DFT results

DFT-r2SCAN gives Rb3Sr2SbO6 (space group C2/m, monoclinic) a first-neighbor distance r(Sb–O) of 2.05 Å, a first-neighbor distance r(Sr–O) of 2.53 Å and a first-neighbor distance r(Rb–O) of 2.81 Å. r²SCAN+rVV10 shifted to the HSE06 gap predicts that Tl3Mn2USe6 (space group C2/m, monoclinic) has a refractive index extrapolated to infinite wavelength of 3.24, a high-frequency dielectric constant of 10.5, an index of refraction at 589 nm of 2.97, a static electronic birefringence of 0.167, a birefringence at 589 nm of 0.841 and a direct-transition absorption onset at α = 1 × 10⁴ cm⁻¹ of 1.37 eV. r²SCAN+U gives TlNpPuO6 (space group C2/m, monoclinic) a number of 2p electrons per oxygen atom in filled states of 4.5 and a band center ε_2p − E_VBM of occupied O states of -2.47 eV. DFT-r2SCAN gives Mg3PdPt2In3 (space group P-62m, hexagonal) a plasma frequency of 5.23 eV, a √⟨v_F²⟩ of 8.32 ×10⁵ m/s, an interconnect figure of merit ρλ of 16.1 ×10⁻¹⁶ Ω m², a plasma frequency along the direction where it is lowest of 4.56 eV, a Drude plasma energy (maximum over directions) of 5.54 eV and a resistivity × MFP along the best axis of 15.3 ×10⁻¹⁶ Ω m². DFT-r2SCAN predicts that Ta4WIr5 (space group P4/mmm, tetragonal) has a stiffness matrix element C11 of 526 GPa, a stiffness matrix element C12 of 166 GPa, a stiffness matrix element C13 of 215 GPa, a stiffness matrix element C33 of 530 GPa, a stiffness matrix element C44 of 157 GPa and a stiffness matrix element C66 of 62.0 GPa. DFT-r2SCAN predicts that LuNiAl (space group P-62m) has a number of 5d electrons per lutetium atom in filled states of 2.3, a centre of gravity of the occupied Lu 5d states with respect to the Fermi energy of -2.44 eV, a number of 4f electrons per lutetium atom in filled states of 14, a centre of gravity of the occupied Lu 4f states with respect to the Fermi energy of -4.48 eV, a number of 3d electrons per nickel atom in filled states of 8.9 and a centre of gravity of the occupied Ni 3d states with respect to the Fermi energy of -2.02 eV. DFT-r2SCAN gives CsKPdH2 (space group I4mm, tetragonal) an ab-plane hole mass of 1.4 mₑ. DFT-r2SCAN gives Rh5Ga2P (space group Pbam, orthorhombic) a ħω_p (intraband, unscreened) of 2.86 eV, a lowest of the three principal unscreened plasma energies of 2.32 eV, a lowest plasmon frequency of 20.63 eV, an αs (opaque sample) of 42 %, a daylight transmittance of a 10 nm film of 19 % and an energy width ΔE of the hyperbolic window of 0.00 eV.